[PET-OMat-S (machine-learned potential)] Nb2Si in P6_3/mmc: atomic volume = 16.5 Å^3/atom
[r2SCAN] FeCuSrB2 in I-4m2: ΔHf = 0.02 eV per atom